monoclinic Tl₃NpSb₂Se₆ (C2/m); r2SCAN+rVV10; Bader partial charge averaged over Tl sites: 0.54 e; Bader partial charge averaged over Np sites: 1.77 e; Bader partial charge averaged over Sb sites: 1.03 e; Bader partial charge averaged over Se sites: -0.91 e
rhombohedral MgSn(BO₃)₂ (R-3); r2SCAN; Bader partial charge averaged over Mg sites: 1.78 e; Bader partial charge averaged over Sn sites: 2.65 e; Bader partial charge averaged over B sites: 2.42 e; Bader partial charge averaged over O sites: -1.55 e